r2SCAN meta-GGA gives neutral Ga on the Ca site in CaPt₂Ga₂ (space group P4/nmm, tetragonal) (30 atoms per supercell, pure elements as reference) a formation energy E_f of 2.7 eV.
r²SCAN+rVV10+SOC predicts that neutral Li on the Rh site in Heusler LiRhGa₂ (64 atoms per supercell, pure elements as reference) (remark: doubtful) has a formation energy E_f of 1.4 eV.
DFT (PBEsol) gives a neutral missing Ga atom in Ag₂GaGeTe₄ (space group I-4, tetragonal) (32 atoms per supercell, pure elements as reference) a formation energy E_f of 0.2 eV.
PET-MAD-S 1.6 (machine-learned potential) gives a neutral missing Ag atom (site 3 of 3) in Ag₅Cu₂ (space group I4/mmm, tetragonal) (Ag-rich case, periodic cell with 35 atoms) a formation energy E_f of 0.9 eV.
r2SCAN meta-GGA gives neutral P on the As site (site 4 of 4) in Al₄B₃P₃As₄ (space group R3m, rhombohedral) (56 atoms per supercell, pure elements as reference) a formation energy E_f of -0.6 eV.
MACE-MPA-0 (machine-learned potential) gives a neutral missing B atom in UFe₃B₂ (space group P6/mmm, hexagonal) (36 atoms per supercell, pure elements as reference) a formation energy E_f of 2.0 eV.
BEEF-vdW predicts that a neutral missing N atom (next to 2 Cr and 4 Ti) in Ti₄CrCN₄ (space group C2/m, monoclinic) (30 atoms per supercell, pure elements as reference) (remark: not the ground state; doubtful: it includes the strain energy of another functional's geometry) has a formation energy E_f of 1.8 eV.
DFT (PBEsol) gives a neutral missing N atom (next to 6 Ta) in TaNbN (space group P-3m1, trigonal) (24 atoms per supercell, pure elements as reference) a formation energy E_f of 3.2 eV.
optB86b-vdW gives neutral Se on the Te site in Ta₄CuTe₄Se₄ (space group F-43m, cubic) (52 atoms per supercell, pure elements as reference) (remark: doubtful: it includes the strain energy of another functional's geometry) a formation energy E_f of -0.4 eV.
DFT (PBEsol) predicts that a neutral missing S atom in ordered PbS₀.₅Se₀.₅ (space group P4/mmm, tetragonal) (32 atoms per supercell, pure elements as reference) has a formation energy E_f of 2.1 eV.
DFT (PBEsol) predicts that a neutral missing Ga atom (site 1 of 3) in Y₂RuNi₃Ga₄ (space group P-4m2, tetragonal) (30 atoms per supercell, pure elements as reference) has a formation energy E_f of 1.5 eV.
DFT-LDA predicts that a neutral Ni vacancy (6-fold site) in CuCo3Ni2S8 (space group R3m) (28-atom cell, from the pure elements) (remark: doubtful: it includes the strain energy of another functional's geometry) has a formation energy E_f of 2.8 eV.
r2SCAN meta-GGA gives neutral Se on the Te site in CdZn₂SeTe₂ (space group C222, orthorhombic) (24 atoms per supercell, pure elements as reference) a formation energy E_f of -0.5 eV.
DFT (PBEsol) gives a neutral missing Hf atom (site 2 of 2) in ordered Sc₁.₅In₀.₅HfN₃ (space group Pm, monoclinic) (24 atoms per supercell, pure elements as reference) a formation energy E_f of 4.4 eV.
HSE06 hybrid DFT gives a neutral Ag vacancy in Mg5Ag2Zn (space group Pbam) (32-atom cell, from the pure elements) (remark: doubtful: it includes the strain energy of another functional's geometry) a formation energy E_f of 0.8 eV.
HSE06 hybrid DFT predicts that the neutral O interstitial in Ca₅Sn₂Sb (space group I4/mcm, tetragonal) (32 atoms per supercell, pure elements as reference) (remark: doubtful: it includes the strain energy of another functional's geometry) has a formation energy E_f of -5.6 eV.
HSE06 hybrid DFT gives a neutral missing Mo atom (next to 4 Nb and 4 Ta) in ordered Ta₀.₂₅Nb₀.₇₅Mo (space group Pmmm, orthorhombic) (32 atoms per supercell, pure elements as reference) (remark: doubtful: it includes the strain energy of another functional's geometry) a formation energy E_f of 3.6 eV.
r2SCAN meta-GGA gives a neutral Pb interstitial in ordered PbS₀.₇₅Se₀.₂₅ (space group Pmmm, orthorhombic) (32 atoms per supercell, pure elements as reference) (remark: doubtful: it includes the strain energy of another functional's geometry) a formation energy E_f of 2.9 eV.
DFT (PBEsol) gives neutral Sr on the Ca site in SrCa₃Pt (space group Pm-3m, cubic) (40 atoms per supercell, pure elements as reference) a formation energy E_f of 0.1 eV.
PET-OMAD-S (machine-learned potential) predicts that neutral Te on the Se site (site 4 of 4) in Pt₃TeSSe₄ (space group P3m1, trigonal) (36 atoms per supercell, pure elements as reference) (remark: doubtful: it includes the strain energy of another functional's geometry) has a formation energy E_f of 0.1 eV.
HSE06+D3(BJ) gives a neutral Br vacancy in Cu2TeBr6 (space group R-3) (36-atom cell, from the pure elements) (remark: doubtful: it includes the strain energy of another functional's geometry) a formation energy E_f of 1.9 eV.
PET-OMat-S (machine-learned potential) gives a neutral missing Zn atom (site 2 of 4) in Mg₃Zn₈Sn (space group P3m1, trigonal) (36 atoms per supercell, pure elements as reference) a formation energy E_f of 0.2 eV.
DFT (PBEsol) predicts that a neutral N vacancy (site 2 of 4) in Sc5In3N8 (space group P2/m) (32-atom cell, from the pure elements) has a formation energy E_f of 2.5 eV.
DFT-LDA gives a neutral missing Ba atom (next to 1 I and 10 P) in Ba₂P₇I (space group P2₁/m, monoclinic) (40 atoms per supercell, pure elements as reference) (remark: doubtful: it includes the strain energy of another functional's geometry) a formation energy E_f of 6.1 eV.
DFT-LDA predicts that neutral S on the Te site (site 1 of 2) in ordered AgGaS₀.₅Te₁.₅ (space group C2, monoclinic) (32 atoms per supercell, pure elements as reference) (remark: doubtful: it includes the strain energy of another functional's geometry) has a formation energy E_f of 0.0 eV.
PET-OMat-S (machine-learned potential) predicts that neutral Bi on the Na site in NaBiTi₂O₆ (space group R3, rhombohedral) (40 atoms per supercell, pure elements as reference) has a formation energy E_f of 3.3 eV.
DFT (PBEsol) predicts that a neutral missing Cd atom (site 1 of 2) in Cd₂HgZn₃S₆ (space group P3m1, trigonal) (36 atoms per supercell, pure elements as reference) has a formation energy E_f of 3.5 eV.
r2SCAN meta-GGA predicts that neutral Sr on the Ba site in ordered Ba₀.₅Sr₀.₅Al₂ (space group F-43m, cubic) (24 atoms per supercell, pure elements as reference) has a formation energy E_f of -0.2 eV.
HSE06+D3(BJ) gives a neutral S interstitial in Sb₆S₂Te₇ (space group P-1, triclinic) (30 atoms per supercell, pure elements as reference) (remark: doubtful: it includes the strain energy of another functional's geometry) a formation energy E_f of 0.0 eV.
vdW-DF-C09 predicts that a neutral missing S atom (next to 3 In and 1 Zn) in hexagonal ZnIn₂S₄ (space group P6₃mc, hexagonal) (42 atoms per supercell, pure elements as reference) (remark: doubtful: it includes the strain energy of another functional's geometry) has a formation energy E_f of 2.1 eV.
rVV10 gives a neutral missing Se atom (site 2 of 4) in ordered In₀.₁₂₅Ga₀.₈₇₅Se₀.₅S₀.₅ (space group Pm, monoclinic) (32 atoms per supercell, pure elements as reference) a formation energy E_f of 2.6 eV.
PET-OMat-S (machine-learned potential) gives a neutral missing Te atom (site 1 of 3) in ordered Mg₀.₂₅Cd₀.₇₅Se₀.₂₅Te₀.₇₅ (space group Pmm2, orthorhombic) (32 atoms per supercell, pure elements as reference) a formation energy E_f of 2.4 eV.